Calculated properties

Task: estimate the PBEsol ΔSCF on r²SCAN+rVV10 geometries result for a C atom (in C2H6Al; bonded to 3 H and Al; one of 2 alike) of reacted AlMe3 (split into C2H6Al (on O) and CH3 (on Mo)) on Mo(110), with half a layer of O in threefold hollows (2×1) (coverage 0.89 per nm²) (remark: not checked against measurements; other products may be lower).
Answer: core-level C 1s binding-energy shift (relative to C bonded to 3 H and Al in gaseous AlMe3, after adding the adsorbate-free surface's work function) -1.07 eV

Task: estimate the PBEsol ΔSCF on r²SCAN+rVV10 geometries result for a C atom (in C2H6N; bonded to 3 H and N; 1.3 Å above the adsorbate-free surface's top heavy atom) of the adsorbed product of the step SiMe3(NMe2) → SiMe3* + NMe2* on bare monoclinic ZrO2(-111) (coverage 0.75 per nm²) (remark: not checked against measurements; the product may have lower forms).
Answer: core-level C 1s binding-energy shift (relative to C bonded to 3 H and N in gaseous SiMe3(NMe2)) -0.49 eV

Q: What does r²SCAN ΔSCF on r²SCAN+rVV10 geometries give for a C atom (bonded to 3 H and O) of intact adsorbed SiMe3(OMe) on bare TiN (100) substrate (0.86 nm⁻² coverage) (remark: not checked against measurements; the hole is probably overscreened in this small cell)?
A: The core-level C 1s binding-energy shift (relative to C bonded to 3 H and O in gaseous SiMe3(OMe), after adding the adsorbate-free surface's work function) is -1.64 eV and the final-state (screening) part of the C 1s shift (relative to C bonded to 3 H and O in gaseous SiMe3(OMe), after adding the adsorbate-free surface's work function) is -2.35 eV.

Task: estimate the r²SCAN ΔSCF on r²SCAN+rVV10 geometries result for a C atom (in C2H6N; bonded to 3 H and N; 2.1 Å above the adsorbate-free surface's top heavy atom) of reacted Sn(NMe2)4 (split into C6H18N3Sn (on Si) and C2H6N (on Si)) on adsorbate-free Si(100) with buckled Si-Si dimers in a p(2×2) arrangement (0.85 nm⁻² coverage) (remark: not checked against measurements; other products may be lower).
Answer: core-level C 1s binding-energy shift (relative to C bonded to 3 H and N in gaseous Sn(NMe2)4) 0.05 eV, initial-state part of the C 1s shift (relative to C bonded to 3 H and N in gaseous Sn(NMe2)4) 1.59 eV and final-state (screening) part of the C 1s shift (relative to C bonded to 3 H and N in gaseous Sn(NMe2)4) -1.54 eV

Task: estimate the r²SCAN ΔSCF on r²SCAN+rVV10 geometries result for a C atom (in C6H18N3Si; bonded to 3 H and N; C-N 1.45 Å) of reacted SiH(NMe2)3 (split into C6H18N3Si (on Rh) and H (on Rh)) on pristine rhodium (111) substrate (1.01 nm⁻² coverage) (remark: not checked against measurements; other products may be lower; the hole is probably overscreened in this small cell).
Answer: core-level C 1s binding-energy shift (relative to C bonded to 3 H and N in gaseous SiH(NMe2)3, after adding the adsorbate-free surface's work function) -0.50 eV and final-state (screening) part of the C 1s shift (relative to C bonded to 3 H and N in gaseous SiH(NMe2)3, after adding the adsorbate-free surface's work function) -1.77 eV

Q: What does PBEsol ΔSCF on r²SCAN+rVV10 geometries give for a C atom (in C4H11O2Si; bonded to 2 H and 2 C) of the adsorbed product of the step O-Si(nPr)(OMe)2* + H2O → O-Si(nPr)(OH)(OMe)* + MeOH (earlier: Si(nPr)(OMe)3 binds at O-H and loses OMe as MeOH) on α-cristobalite SiO₂ (101) with silanol number α_OH = 4.9 nm⁻² (single silanols) (0.61 nm⁻² coverage) (remark: not checked against measurements; the product may have lower forms)?
A: The core-level C 1s binding-energy shift (relative to C bonded to 2 H and 2 C in gaseous Si(nPr)(OMe)3) is -0.23 eV.

Q: What does r²SCAN ΔSCF on r²SCAN+rVV10 geometries give for a C atom (in C4H8O; bonded to 2 H and 2 C; one of 2 alike) of reacted butanal (inserted into a surface Si-N bond) on amorphous Si₃N₄ (NH₂: 4.3 nm⁻², NH: 4.3 nm⁻²) (0.86 nm⁻² coverage) (remark: not checked against measurements; one small patch, and a learned potential made the glass; the surface is metastable, as it has a lower form; other products may be lower)?
A: The core-level C 1s binding-energy shift (relative to C bonded to 2 H and 2 C in gaseous butanal, 1.50 and 1.52 Å from its heavy neighbours) is -2.07 eV, the initial-state part of the C 1s shift (relative to C bonded to 2 H and 2 C in gaseous butanal, 1.50 and 1.52 Å from its heavy neighbours) is -0.93 eV and the final-state (screening) part of the C 1s shift (relative to C bonded to 2 H and 2 C in gaseous butanal, 1.50 and 1.52 Å from its heavy neighbours) is -1.14 eV.

Q: What does HSE06 ΔSCF on r²SCAN+rVV10 geometries give for a C atom (bonded to 3 H and Zn, and to Zn of the surface) of intact adsorbed ZnMe2 on bare amorphous InGaZnO4 (coverage 0.86 per nm²) (remark: not checked against measurements; one small patch, and a learned potential made the glass; at best metastable, as a reacted form is lower)?
A: The core-level C 1s binding-energy shift (relative to C bonded to 3 H and Zn in gaseous ZnMe2) is 0.78 eV.

Task: estimate the HSE06 ΔSCF on r²SCAN+rVV10 geometries result for a C atom (in C6H16HfN2; bonded to 3 H and C; one of 2 alike) of the adsorbed product of the step O-H* + O-Hf(NEtMe)3* → (O)2Hf(NEtMe)2* + HNEtMe (earlier: Hf(NEtMe)4 binds at O-H and loses NEtMe as HNEtMe) on hydroxylated m-HfO₂(001) slab with 7.6 bridge-bonded OH per nm² of surface (0.95 nm⁻² coverage) (remark: not checked against measurements; the product may have lower forms).
Answer: core-level C 1s binding-energy shift (relative to C bonded to 3 H and C in gaseous Hf(NEtMe)4) -0.54 eV

Q: What does PBEsol ΔSCF on r²SCAN+rVV10 geometries give for a C atom (bonded to H, 2 C and Ru; one of 7 alike) of intact adsorbed Ru(EtCp)2 on Ru(0001)-p(2×2)-O (θ = 1/4, hcp sites) (0.99 nm⁻² coverage) (remark: not checked against measurements; the hole is probably overscreened in this small cell)?
A: The core-level C 1s binding-energy shift (relative to C bonded to H, 2 C and Ru in gaseous Ru(EtCp)2, 1.43, 1.43 and 2.18 Å from its heavy neighbours, after adding the adsorbate-free surface's work function) is 0.04 eV.

Q: What does HSE06 ΔSCF on r²SCAN+rVV10 geometries give for a C atom (in C5H7O2; bonded to H and 2 C) of reacted acetylacetone (enol) (split into C5H7O2 (on Al) and H (on O)) on bare α-Al2O3(0001) (coverage 0.73 per nm²) (remark: not checked against measurements; other products may be lower)?
A: The core-level C 1s binding-energy shift (relative to C bonded to H and 2 C in gaseous Hacac) is -0.32 eV.

Q: What does r²SCAN ΔSCF give for interstitial C next to interstitial H in C [Fd-3m] (charge -1, atom: C with 3 C at 1.31 to 1.41 Å, bonded to the defect's own C) (remark: such values missed their lab check)?
A: The core-level C 1s binding-energy shift (relative to the perfect crystal) is -6.17 eV, the initial-state part of the C 1s shift (relative to the perfect crystal) is -5.79 eV and the final-state (screening) part of the C 1s shift (relative to the perfect crystal) is -0.38 eV.